Relaxed structures from a DFT study of an adatom of W on free-standing monolayer WSe2 (2H) under 2% biaxial compression

They can include metastable forms and reference structures, such as a clean host or a free molecule. Learned potentials proposed many of the starting structures, and made any amorphous part.

A slab (Se72W37, charge +2, net moment 4 μB), relaxed in r2SCAN+rVV10:
109
Lattice="19.3992 0 0 -9.6996 16.8002 0 0 0 19" pbc="T T F"
Se 3.217 1.877 7.028
Se 6.463 1.868 6.995
Se 9.704 1.868 6.995
Se 12.95 1.877 7.028
Se 1.614 4.665 7.02
Se 4.845 4.666 6.999
Se 8.083 4.666 6.988
Se 11.321 4.666 6.999
Se 14.553 4.665 7.019
Se -3.233 7.45 7.016
Se 0 7.45 7.016
Se 3.233 7.46 6.999
Se 6.466 7.463 6.983
Se 9.701 7.463 6.983
Se 12.934 7.46 6.998
Se -4.849 10.261 6.991
Se -1.616 10.256 6.997
Se 1.616 10.261 6.991
Se 4.85 10.263 6.985
Se 8.083 10.262 6.983
Se 11.317 10.263 6.985
Se -6.469 13.067 6.993
Se -3.235 13.067 6.991
Se 0.003 13.067 6.991
Se 3.237 13.067 6.993
Se 6.47 13.065 7
Se 9.697 13.065 7
Se -8.101 15.872 7.03
Se -4.864 15.875 7.006
Se -1.616 15.87 6.994
Se 1.632 15.875 7.006
Se 4.869 15.872 7.03
Se 8.083 15.863 7.019
Se -0.01 1.87 7.084
Se 16.177 1.87 7.084
Se -1.616 4.639 7.07
W 3.224 0.003 8.714
W 6.466 0.002 8.687
W 9.701 0.002 8.687
W 12.942 0.003 8.713
W 1.63 2.84 8.737
W 4.859 2.805 8.696
W 8.083 2.801 8.682
W 11.308 2.805 8.696
W 14.538 2.84 8.736
W 0.017 5.6 8.73
W 3.24 5.603 8.703
W 6.47 5.602 8.68
W 9.697 5.602 8.68
W 12.927 5.603 8.703
W 16.149 5.6 8.73
W -1.616 8.395 8.7
W 1.622 8.401 8.692
W 4.855 8.399 8.679
W 8.083 8.396 8.673
W 11.312 8.399 8.679
W 14.545 8.401 8.691
W -3.234 11.198 8.682
W 0.002 11.198 8.682
W 3.235 11.196 8.679
W 6.468 11.19 8.679
W 9.698 11.19 8.679
W 12.932 11.196 8.679
W -4.852 13.999 8.686
W -1.616 14 8.68
W 1.62 13.999 8.686
W 4.851 13.984 8.696
W 8.083 13.987 8.705
W 11.316 13.984 8.697
W 6.496 16.764 8.744
W 9.67 16.764 8.744
W 17.783 2.794 8.765
Se 3.27 1.871 10.401
Se 6.478 1.866 10.38
Se 9.689 1.866 10.379
Se 12.897 1.871 10.401
Se 1.646 4.699 10.427
Se 4.869 4.674 10.385
Se 8.084 4.669 10.371
Se 11.297 4.674 10.384
Se 14.521 4.699 10.426
Se -3.244 7.494 10.396
Se 0.011 7.494 10.396
Se 3.247 7.481 10.381
Se 6.472 7.468 10.369
Se 9.695 7.468 10.369
Se 12.92 7.481 10.381
Se -4.852 10.273 10.375
Se -1.616 10.275 10.376
Se 1.619 10.273 10.375
Se 4.851 10.262 10.37
Se 8.083 10.255 10.369
Se 11.315 10.262 10.37
Se 6.462 13.038 10.384
Se 9.705 13.037 10.384
Se -6.458 13.052 10.378
Se -3.231 13.066 10.372
Se -0.001 13.066 10.372
Se 3.226 13.052 10.378
Se -8.065 15.826 10.404
Se 4.833 15.826 10.404
Se 8.083 15.808 10.439
Se -4.841 15.861 10.383
Se -1.616 15.864 10.374
Se 1.609 15.861 10.383
Se 0.095 1.808 10.457
Se 16.072 1.808 10.459
Se -1.616 4.739 10.455
W 17.784 2.607 12.017

A slab (Se72W37, charge +2, net moment 2 μB), relaxed in r2SCAN+rVV10:
109
Lattice="19.3992 0 0 -9.6996 16.8002 0 0 0 19" pbc="T T F"
Se 6.471 7.469 7.046
Se -0.009 1.87 7.123
Se 3.225 1.871 7.081
Se 6.465 1.866 7.055
Se 9.701 1.868 7.056
Se 12.941 1.876 7.081
Se 16.169 1.868 7.119
Se -1.618 4.656 7.123
Se 1.624 4.671 7.057
Se 4.851 4.669 7.057
Se 8.087 4.669 7.05
Se 11.322 4.671 7.065
Se 14.552 4.67 7.081
Se -3.236 7.451 7.093
Se 0 7.457 7.081
Se 3.236 7.467 7.057
Se 9.704 7.469 7.053
Se 12.935 7.465 7.072
Se -4.85 10.263 7.069
Se -1.619 10.253 7.073
Se 1.616 10.266 7.056
Se 4.854 10.269 7.051
Se 8.087 10.269 7.053
Se 11.318 10.268 7.061
Se -6.47 13.068 7.069
Se -3.237 13.064 7.065
Se -0.001 13.065 7.059
Se 3.236 13.067 7.057
Se 6.474 13.07 7.067
Se 9.699 13.07 7.073
Se -8.098 15.872 7.093
Se -4.863 15.871 7.073
Se -1.619 15.866 7.059
Se 1.626 15.872 7.065
Se 4.863 15.869 7.082
Se 8.087 15.867 7.083
W 9.699 0.002 8.749
W 8.083 2.803 8.744
W 6.472 5.606 8.741
W 9.697 5.605 8.746
W 4.858 8.402 8.741
W 8.085 8.401 8.742
W 3.236 11.198 8.744
W 6.47 11.195 8.747
W 1.619 13.998 8.749
W 3.224 0.004 8.774
W 6.466 0.003 8.751
W 12.939 0.003 8.767
W 1.627 2.848 8.778
W 4.86 2.807 8.752
W 11.306 2.806 8.756
W 14.534 2.831 8.789
W 17.779 2.798 8.79
W 0.047 5.584 8.779
W 3.24 5.604 8.757
W 12.929 5.603 8.772
W 16.138 5.588 8.802
W -1.617 8.39 8.774
W 1.628 8.405 8.752
W 11.312 8.401 8.753
W 14.542 8.403 8.768
W -3.234 11.198 8.758
W 0.003 11.197 8.751
W 9.699 11.196 8.753
W 12.931 11.199 8.757
W -4.852 14 8.759
W -1.617 14 8.75
W 4.85 13.989 8.757
W 8.084 13.996 8.774
W 11.315 13.992 8.769
W 6.484 16.772 8.791
W 9.677 16.781 8.804
Se 6.475 1.869 10.441
Se 9.688 1.866 10.44
Se 4.869 4.675 10.44
Se 8.082 4.67 10.434
Se 11.296 4.671 10.448
Se 3.25 7.479 10.44
Se 6.471 7.469 10.433
Se 9.693 7.469 10.439
Se -1.613 10.272 10.449
Se 1.623 10.272 10.441
Se 4.852 10.264 10.435
Se 8.082 10.259 10.44
Se 11.313 10.265 10.445
Se 6.46 13.047 10.45
Se -3.23 13.068 10.446
Se 0 13.067 10.439
Se 3.227 13.056 10.441
Se -4.843 15.867 10.45
Se -1.616 15.867 10.439
Se 1.609 15.863 10.443
Se 0.078 1.848 10.513
Se 16.081 1.82 10.5
Se 3.262 1.878 10.453
Se 12.896 1.866 10.458
Se -1.595 4.741 10.515
Se 1.654 4.688 10.482
Se 14.518 4.681 10.492
Se -3.248 7.49 10.469
Se 0.024 7.485 10.453
Se 12.918 7.478 10.455
Se -4.852 10.275 10.452
Se 9.703 13.048 10.456
Se -6.46 13.06 10.452
Se -8.068 15.842 10.47
Se 4.831 15.835 10.459
Se 8.08 15.833 10.493
W -1.613 2.801 11.954

A slab (Se72W37, charge +2), relaxed in r2SCAN+rVV10:
109
Lattice="19.3992 0 0 -9.6996 16.8002 0 0 0 19" pbc="T T F"
Se 0.007 1.862 7.14
Se 3.232 1.871 7.119
Se 6.466 1.868 7.101
Se 9.701 1.867 7.101
Se 12.935 1.871 7.119
Se 16.16 1.862 7.14
Se -1.616 4.674 7.14
Se 1.62 4.668 7.107
Se 4.848 4.668 7.106
Se 8.083 4.667 7.095
Se 11.318 4.668 7.105
Se 14.547 4.668 7.107
Se -3.236 7.463 7.119
Se 0.004 7.463 7.119
Se 3.234 7.464 7.106
Se 6.467 7.467 7.092
Se 9.7 7.467 7.092
Se 12.932 7.464 7.105
Se -4.85 10.265 7.101
Se -1.616 10.257 7.11
Se 1.618 10.265 7.101
Se 4.851 10.266 7.096
Se 8.083 10.266 7.092
Se 11.316 10.266 7.095
Se -6.467 13.067 7.101
Se -3.234 13.066 7.101
Se 0.002 13.066 7.101
Se 3.235 13.067 7.101
Se 6.469 13.067 7.106
Se 9.697 13.067 7.106
Se -8.087 15.866 7.119
Se -4.857 15.871 7.11
Se -1.616 15.868 7.101
Se 1.625 15.871 7.11
Se 4.855 15.865 7.12
Se 8.083 15.863 7.107
W 3.229 0.003 8.809
W 6.467 0.002 8.793
W 9.7 0.002 8.793
W 12.938 0.003 8.81
W -1.617 2.8 8.798
W 1.633 2.831 8.823
W 4.859 2.805 8.799
W 8.083 2.802 8.789
W 11.308 2.805 8.799
W 14.534 2.831 8.823
W 0.035 5.598 8.823
W 3.236 5.601 8.806
W 6.47 5.604 8.788
W 9.697 5.604 8.788
W 12.93 5.601 8.806
W 16.131 5.598 8.822
W -1.616 8.394 8.809
W 1.626 8.405 8.799
W 4.856 8.401 8.788
W 8.083 8.4 8.783
W 11.311 8.4 8.788
W 14.541 8.405 8.799
W -3.235 11.199 8.793
W 0.003 11.199 8.793
W 3.236 11.198 8.79
W 6.469 11.195 8.788
W 9.698 11.195 8.788
W 12.931 11.198 8.789
W -4.851 13.998 8.793
W -1.616 14 8.79
W 1.619 13.998 8.793
W 4.85 13.99 8.799
W 8.083 13.997 8.806
W 11.317 13.99 8.799
W 6.486 16.77 8.823
W 9.681 16.77 8.823
Se 0.052 1.837 10.495
Se 16.114 1.836 10.496
Se 3.263 1.868 10.5
Se 6.476 1.867 10.485
Se 9.691 1.867 10.485
Se 12.903 1.868 10.5
Se -1.616 4.726 10.496
Se 1.644 4.682 10.523
Se 4.867 4.672 10.487
Se 8.083 4.67 10.479
Se 11.3 4.672 10.487
Se 14.523 4.682 10.523
Se -3.249 7.492 10.5
Se 0.016 7.492 10.5
Se 3.247 7.478 10.487
Se 6.472 7.469 10.478
Se 9.695 7.469 10.478
Se 12.92 7.478 10.487
Se -4.854 10.274 10.485
Se -1.616 10.274 10.487
Se 1.622 10.274 10.485
Se 4.853 10.265 10.479
Se 8.083 10.26 10.479
Se 11.314 10.265 10.479
Se 6.464 13.049 10.488
Se 9.703 13.049 10.488
Se -6.461 13.058 10.485
Se -3.232 13.067 10.482
Se -0.001 13.067 10.482
Se 3.229 13.058 10.485
Se -8.069 15.84 10.5
Se 4.836 15.84 10.5
Se 8.083 15.836 10.523
Se -4.843 15.863 10.487
Se -1.616 15.865 10.482
Se 1.611 15.863 10.487
W -1.616 2.8 11.908

A slab (Se72W37, net moment 6 μB), relaxed in r2SCAN+rVV10:
109
Lattice="19.3992 0 0 -9.6996 16.8002 0 0 0 19" pbc="T T F"
Se -0.003 1.864 6.782
Se 3.235 1.865 6.763
Se 6.468 1.864 6.762
Se 9.7 1.864 6.762
Se 12.932 1.865 6.763
Se 16.17 1.865 6.782
Se -1.617 4.66 6.774
Se 1.616 4.668 6.763
Se 4.849 4.666 6.761
Se 8.083 4.665 6.759
Se 11.317 4.666 6.762
Se 14.55 4.668 6.763
Se -3.232 7.463 6.77
Se -0.002 7.463 6.769
Se 3.232 7.468 6.762
Se 6.466 7.467 6.759
Se 9.7 7.467 6.759
Se 12.934 7.468 6.762
Se -4.848 10.267 6.767
Se -1.616 10.266 6.768
Se 1.616 10.267 6.766
Se 4.848 10.267 6.762
Se 8.083 10.267 6.761
Se 11.318 10.267 6.762
Se -6.468 13.069 6.77
Se -3.233 13.067 6.768
Se 0.001 13.067 6.768
Se 3.236 13.07 6.77
Se 6.465 13.066 6.763
Se 9.702 13.066 6.764
Se -8.088 15.869 6.774
Se -4.853 15.866 6.77
Se -1.616 15.865 6.766
Se 1.621 15.867 6.77
Se 4.856 15.87 6.775
Se 8.084 15.87 6.781
W 1.627 2.805 8.448
W 14.539 2.806 8.45
W 6.467 5.6 8.448
W 9.699 5.6 8.448
W 8.083 8.399 8.448
W 8.083 13.989 8.449
W 0.002 -0.001 8.473
W 3.231 0.002 8.46
W 6.467 0 8.455
W 9.7 0 8.455
W 12.936 0.002 8.46
W 16.166 -0.001 8.473
W -1.616 2.801 8.473
W 4.853 2.799 8.451
W 8.083 2.8 8.45
W 11.314 2.799 8.452
W 0.001 5.596 8.46
W 3.234 5.602 8.451
W 12.932 5.602 8.452
W 16.165 5.596 8.46
W -4.851 8.399 8.455
W -1.616 8.4 8.458
W 1.617 8.4 8.454
W 4.85 8.399 8.45
W 11.316 8.399 8.45
W -6.467 11.199 8.455
W -3.233 11.2 8.457
W 0 11.2 8.457
W 3.233 11.199 8.455
W 6.465 11.198 8.452
W 9.701 11.197 8.452
W -4.849 14 8.458
W -1.616 14 8.457
W 1.617 14 8.458
W 4.854 14.001 8.46
W 11.314 14.001 8.46
Se 3.239 1.871 10.145
Se 6.469 1.868 10.142
Se 9.698 1.868 10.142
Se 12.928 1.871 10.145
Se 1.623 4.668 10.145
Se 4.853 4.668 10.138
Se 8.083 4.668 10.138
Se 11.314 4.668 10.139
Se 14.543 4.669 10.146
Se -3.235 7.467 10.146
Se 0.002 7.466 10.145
Se 3.236 7.467 10.141
Se 6.467 7.466 10.138
Se 9.698 7.466 10.138
Se 12.93 7.467 10.142
Se -4.85 10.266 10.144
Se -1.616 10.266 10.146
Se 1.618 10.266 10.144
Se 4.85 10.264 10.142
Se 8.083 10.263 10.139
Se 11.316 10.264 10.142
Se -6.467 13.065 10.146
Se -3.232 13.066 10.147
Se 0.001 13.066 10.146
Se 3.234 13.065 10.146
Se 6.468 13.06 10.145
Se 9.699 13.059 10.145
Se -4.848 15.868 10.146
Se -1.616 15.867 10.145
Se 1.616 15.868 10.146
Se 0.004 1.868 10.175
Se 16.164 1.867 10.174
Se -1.616 4.672 10.157
Se -8.078 15.864 10.158
Se 4.846 15.864 10.157
Se 8.084 15.864 10.175
W 17.796 0.933 12.241

A slab (Se72W37, charge +1, net moment 5 μB), relaxed in r2SCAN+rVV10:
109
Lattice="19.3992 0 0 -9.6996 16.8002 0 0 0 19" pbc="T T F"
Se -0.001 1.861 6.899
Se 3.231 1.865 6.88
Se 6.463 1.866 6.869
Se 9.697 1.866 6.864
Se 12.932 1.866 6.871
Se 16.162 1.87 6.874
Se -1.619 4.66 6.877
Se 1.617 4.659 6.877
Se 4.848 4.663 6.869
Se 8.08 4.664 6.862
Se 11.313 4.665 6.861
Se 14.547 4.665 6.868
Se -3.234 7.465 6.864
Se 0 7.461 6.869
Se 3.233 7.464 6.867
Se 6.465 7.464 6.864
Se 9.697 7.464 6.861
Se 12.931 7.465 6.861
Se -4.851 10.267 6.864
Se -1.616 10.266 6.865
Se 1.619 10.267 6.868
Se 4.85 10.266 6.869
Se 8.082 10.265 6.871
Se 11.314 10.264 6.868
Se -6.472 13.067 6.877
Se -3.237 13.069 6.869
Se 0.002 13.068 6.868
Se 3.242 13.071 6.878
Se 6.473 13.066 6.886
Se 9.701 13.061 6.874
Se -8.088 15.868 6.899
Se -4.856 15.871 6.877
Se -1.619 15.867 6.867
Se 1.616 15.867 6.869
Se 4.853 15.872 6.886
Se 8.081 15.865 6.919
W 0.009 0.005 8.587
W 3.239 0.006 8.576
W 6.468 0.001 8.561
W 9.697 0.001 8.557
W 12.925 0.003 8.565
W 16.145 0.035 8.583
W 1.625 2.801 8.576
W 4.852 2.801 8.565
W 8.082 2.8 8.555
W 11.312 2.802 8.555
W 14.543 2.804 8.565
W 17.767 2.8 8.576
W 0 5.597 8.564
W 3.235 5.6 8.561
W 6.466 5.599 8.555
W 9.697 5.598 8.551
W 12.928 5.6 8.553
W 16.16 5.602 8.559
W -1.618 8.399 8.555
W 1.617 8.399 8.557
W 4.85 8.397 8.557
W 8.083 8.395 8.555
W 11.314 8.395 8.553
W 14.547 8.398 8.552
W -3.235 11.199 8.555
W 0 11.2 8.556
W 3.235 11.198 8.561
W 6.465 11.191 8.565
W 9.7 11.192 8.565
W 12.932 11.193 8.559
W -4.852 14.001 8.564
W -1.617 14 8.557
W 1.616 14.002 8.561
W 4.857 14.004 8.576
W 8.103 13.963 8.583
W 11.309 13.986 8.576
Se 9.697 1.868 10.246
Se 8.084 4.667 10.244
Se 11.312 4.668 10.243
Se 14.539 4.677 10.248
Se -3.236 7.471 10.245
Se -0.001 7.47 10.247
Se 3.233 7.468 10.248
Se 6.467 7.463 10.246
Se 9.699 7.461 10.243
Se 12.931 7.465 10.242
Se -4.848 10.261 10.245
Se -1.617 10.266 10.244
Se 1.614 10.266 10.247
Se 11.32 10.252 10.248
Se -3.231 13.063 10.247
Se -0.002 13.065 10.247
Se 8.045 15.844 10.245
Se -1.615 15.865 10.248
Se -0.008 1.906 10.288
Se 3.247 1.874 10.266
Se 6.473 1.868 10.251
Se 12.92 1.873 10.252
Se 16.145 1.892 10.277
Se -1.625 4.682 10.255
Se 1.622 4.679 10.257
Se 4.855 4.671 10.251
Se 4.845 10.258 10.251
Se 8.082 10.252 10.252
Se 6.459 13.043 10.264
Se 9.712 13.035 10.277
Se -6.457 13.051 10.255
Se 3.229 13.064 10.253
Se -8.053 15.84 10.288
Se -4.837 15.864 10.257
Se 1.607 15.867 10.251
Se 4.826 15.871 10.264
W 9.445 16.653 12.139

A slab (Se72W37, charge +1, net moment 5 μB), relaxed in r2SCAN+rVV10:
109
Lattice="19.3992 0 0 -9.6996 16.8002 0 0 0 19" pbc="T T F"
Se 3.23 1.864 7.02
Se 6.462 1.868 6.994
Se 9.701 1.867 6.981
Se 12.94 1.867 6.993
Se 16.173 1.863 7.02
Se -1.615 4.65 7.011
Se 1.617 4.652 7.011
Se 4.849 4.661 6.994
Se 8.084 4.666 6.979
Se 11.318 4.665 6.979
Se 14.553 4.66 6.993
Se -3.233 7.462 6.985
Se 0 7.456 6.992
Se 3.233 7.463 6.984
Se 6.468 7.466 6.979
Se 9.7 7.466 6.978
Se 12.933 7.465 6.981
Se -4.853 10.269 6.986
Se -1.62 10.268 6.984
Se 1.617 10.267 6.982
Se 4.853 10.269 6.984
Se 8.088 10.27 6.994
Se 11.313 10.27 6.993
Se -6.484 13.077 7.022
Se -3.248 13.075 6.999
Se -0.002 13.069 6.984
Se 3.242 13.072 6.992
Se 6.479 13.075 7.012
Se 9.7 13.072 7.02
Se -4.868 15.877 7.022
Se -1.62 15.868 6.987
Se 1.621 15.869 6.985
Se 4.865 15.873 7.011
Se 0.002 1.831 7.094
Se -8.105 15.88 7.102
Se 8.115 15.883 7.094
W 3.249 0.034 8.737
W 6.477 0.006 8.688
W 9.701 0.002 8.673
W 12.927 0.002 8.685
W 16.147 0.017 8.726
W 1.645 2.81 8.728
W 4.856 2.803 8.698
W 8.087 2.803 8.673
W 11.315 2.802 8.673
W 14.545 2.802 8.696
W 17.759 2.808 8.726
W 0.001 5.598 8.696
W 3.239 5.605 8.685
W 6.472 5.602 8.672
W 9.701 5.599 8.668
W 12.93 5.6 8.673
W 16.162 5.604 8.684
W -4.851 8.398 8.672
W -1.618 8.4 8.674
W 1.618 8.401 8.674
W 4.852 8.399 8.671
W 8.084 8.395 8.672
W 11.315 8.395 8.673
W -3.235 11.2 8.677
W -0.001 11.2 8.671
W 3.234 11.199 8.674
W 6.465 11.193 8.685
W 9.7 11.193 8.697
W 12.933 11.188 8.687
W -4.856 14.004 8.706
W -1.617 14.002 8.678
W 1.615 14.002 8.675
W 4.852 14.001 8.696
W 8.089 13.971 8.729
W 11.295 13.969 8.736
W -9.694 16.797 8.821
Se 3.265 1.896 10.425
Se 6.486 1.874 10.376
Se 9.701 1.869 10.363
Se 12.917 1.871 10.374
Se 16.138 1.883 10.417
Se -1.63 4.7 10.392
Se 1.632 4.702 10.393
Se 4.864 4.682 10.373
Se 8.089 4.67 10.361
Se 11.313 4.669 10.362
Se 14.538 4.679 10.374
Se -3.236 7.475 10.367
Se 0 7.479 10.369
Se 3.237 7.477 10.366
Se 6.468 7.466 10.362
Se 9.7 7.46 10.361
Se 12.932 7.465 10.362
Se 8.077 10.247 10.373
Se 11.32 10.246 10.376
Se -4.843 10.256 10.369
Se -1.615 10.268 10.363
Se 1.615 10.268 10.362
Se 4.843 10.258 10.366
Se -6.448 13.027 10.396
Se 6.444 13.036 10.394
Se 9.69 13.025 10.425
Se -3.224 13.061 10.375
Se 0 13.064 10.363
Se 3.223 13.061 10.369
Se -4.806 15.871 10.397
Se -1.603 15.866 10.37
Se 1.608 15.865 10.367
Se 4.815 15.862 10.392
Se 0.004 1.982 10.459
Se -7.94 15.784 10.493
Se 7.986 15.807 10.46
W -9.594 16.741 12.022

A slab (Se72W37, charge +1, net moment 3 μB), relaxed in r2SCAN+rVV10:
109
Lattice="19.3992 0 0 -9.6996 16.8002 0 0 0 19" pbc="T T F"
Se 0 1.854 7.04
Se 3.233 1.864 7.008
Se 6.463 1.865 7
Se 9.7 1.865 6.994
Se 12.937 1.865 7.001
Se 16.168 1.864 7.01
Se -1.618 4.657 7.007
Se 1.618 4.657 7.005
Se 4.85 4.66 6.995
Se 8.083 4.662 6.987
Se 11.317 4.662 6.987
Se 14.55 4.66 6.997
Se -3.232 7.464 6.99
Se 0 7.461 6.995
Se 3.233 7.465 6.988
Se 6.466 7.463 6.984
Se 9.7 7.461 6.982
Se 12.934 7.463 6.985
Se -4.849 10.268 6.989
Se -1.617 10.269 6.992
Se 1.618 10.27 6.992
Se 4.85 10.268 6.989
Se 8.084 10.264 6.99
Se 11.316 10.264 6.99
Se -6.475 13.072 7.01
Se -3.243 13.075 7.003
Se 0 13.071 6.996
Se 3.243 13.075 7.003
Se 6.475 13.071 7.01
Se 9.7 13.06 6.991
Se -4.862 15.875 7.017
Se -1.619 15.868 6.999
Se 1.62 15.868 6.999
Se 4.862 15.875 7.017
Se -8.096 15.873 7.051
Se 8.096 15.873 7.052
W 0.001 0.008 8.735
W 3.237 0.028 8.717
W 6.47 0.003 8.694
W 9.7 0.001 8.687
W 12.929 0.003 8.695
W 16.161 0.028 8.719
W 1.634 2.802 8.708
W 4.853 2.801 8.696
W 8.085 2.801 8.683
W 11.315 2.801 8.684
W 14.548 2.801 8.698
W 17.768 2.801 8.711
W 0 5.598 8.692
W 3.239 5.603 8.685
W 6.47 5.599 8.678
W 9.7 5.597 8.675
W 12.93 5.599 8.679
W 16.161 5.603 8.686
W -4.851 8.399 8.677
W -1.617 8.4 8.68
W 1.618 8.401 8.68
W 4.851 8.398 8.676
W 8.085 8.393 8.674
W 11.315 8.393 8.675
W -3.236 11.2 8.683
W 0 11.201 8.682
W 3.236 11.2 8.683
W 6.467 11.189 8.683
W 9.7 11.193 8.687
W 12.932 11.19 8.684
W -4.858 14.005 8.701
W -1.618 14.002 8.688
W 1.618 14.002 8.688
W 4.859 14.005 8.701
W 8.116 13.967 8.708
W 11.284 13.969 8.709
Se 0.003 1.946 10.444
Se 3.251 1.886 10.41
Se 6.477 1.872 10.381
Se 9.7 1.869 10.375
Se 12.922 1.871 10.383
Se 16.15 1.886 10.412
Se -1.625 4.689 10.385
Se 1.627 4.688 10.383
Se 4.859 4.677 10.375
Se 8.086 4.669 10.369
Se 11.313 4.669 10.37
Se 14.541 4.677 10.377
Se -3.236 7.473 10.371
Se 0.001 7.473 10.372
Se 3.237 7.473 10.37
Se 6.469 7.465 10.366
Se 9.7 7.461 10.365
Se 12.931 7.465 10.367
Se 8.082 10.249 10.371
Se 11.318 10.249 10.371
Se -4.848 10.259 10.372
Se -1.616 10.267 10.371
Se 1.617 10.267 10.371
Se 4.849 10.259 10.371
Se -6.463 13.041 10.383
Se 6.464 13.04 10.383
Se 9.7 13.027 10.412
Se -3.232 13.063 10.378
Se 0 13.065 10.375
Se 3.232 13.063 10.378
Se -8.037 15.813 10.436
Se 8.039 15.813 10.429
Se -4.833 15.871 10.392
Se -1.611 15.866 10.38
Se 1.611 15.866 10.38
Se 4.832 15.87 10.393
W 9.691 16.704 12.018

A slab (Se72W37, charge +1, net moment 5 μB), relaxed in HSE06:
109
Lattice="19.3288 0 0 -9.6644 16.7392 0 0 0 19" pbc="T T F"
Se 0.002 1.862 6.826
Se 3.223 1.861 6.816
Se 6.443 1.861 6.805
Se 9.665 1.861 6.802
Se 12.888 1.86 6.809
Se 16.106 1.864 6.813
Se -1.61 4.646 6.815
Se 1.614 4.646 6.813
Se 4.833 4.649 6.805
Se 8.054 4.65 6.8
Se 14.497 4.65 6.807
Se 11.276 4.65 6.8
Se -3.22 7.439 6.803
Se 0.002 7.437 6.806
Se 3.223 7.439 6.805
Se 6.444 7.44 6.802
Se 9.665 7.44 6.8
Se 12.887 7.44 6.801
Se -4.831 10.231 6.803
Se -1.609 10.23 6.803
Se 1.614 10.231 6.805
Se 4.834 10.23 6.807
Se 8.055 10.231 6.809
Se 11.275 10.229 6.807
Se -6.446 13.021 6.815
Se -3.223 13.022 6.806
Se 0.003 13.021 6.805
Se 3.23 13.024 6.814
Se 6.449 13.018 6.82
Se 9.668 13.016 6.813
Se -8.051 15.81 6.826
Se -4.834 15.814 6.813
Se -1.611 15.811 6.804
Se 1.612 15.811 6.806
Se 4.834 15.814 6.819
Se 8.051 15.808 6.852
W 0.018 0.01 8.508
W 3.229 0.006 8.506
W 6.447 0.003 8.494
W 9.664 0.002 8.49
W 12.881 0.002 8.498
W 16.084 0.03 8.514
W 1.619 2.793 8.506
W 4.838 2.793 8.496
W 8.056 2.792 8.488
W 11.274 2.793 8.49
W 14.494 2.795 8.5
W 17.71 2.79 8.509
W -3.224 5.583 8.494
W 0.003 5.579 8.498
W 3.226 5.581 8.494
W 6.446 5.58 8.489
W 9.665 5.58 8.486
W 12.884 5.581 8.488
W -4.831 8.37 8.488
W -1.61 8.37 8.49
W 1.613 8.37 8.491
W 4.834 8.368 8.49
W 8.056 8.367 8.49
W 11.276 8.367 8.488
W -6.441 11.156 8.494
W -3.22 11.16 8.49
W 0.002 11.161 8.49
W 3.225 11.159 8.494
W 6.442 11.154 8.499
W 9.668 11.154 8.5
W 8.068 13.914 8.515
W 11.271 13.942 8.509
W -4.831 13.952 8.497
W -1.609 13.951 8.491
W 1.612 13.952 8.494
W 4.84 13.954 8.507
Se -0.002 1.886 10.206
Se 3.237 1.869 10.191
Se 6.451 1.863 10.179
Se 9.664 1.863 10.176
Se 12.876 1.866 10.182
Se 16.092 1.884 10.203
Se -1.614 4.664 10.185
Se 1.618 4.662 10.185
Se 4.839 4.655 10.179
Se 8.057 4.651 10.174
Se 11.273 4.653 10.175
Se 14.49 4.66 10.18
Se -3.221 7.445 10.177
Se 0.001 7.445 10.178
Se 3.224 7.442 10.178
Se 6.445 7.438 10.176
Se 9.666 7.436 10.175
Se 12.887 7.44 10.175
Se -4.827 10.227 10.177
Se -1.609 10.23 10.175
Se 1.611 10.23 10.177
Se 4.829 10.222 10.181
Se 8.054 10.218 10.182
Se 11.281 10.218 10.18
Se -6.432 13.009 10.185
Se -3.216 13.018 10.178
Se 0 13.019 10.177
Se 3.218 13.017 10.182
Se 6.435 12.999 10.194
Se 9.678 12.994 10.203
Se -8.032 15.795 10.206
Se -4.818 15.809 10.185
Se -1.607 15.81 10.178
Se 1.603 15.81 10.181
Se 4.81 15.812 10.194
Se 8.034 15.799 10.153
W 9.265 16.506 12.2
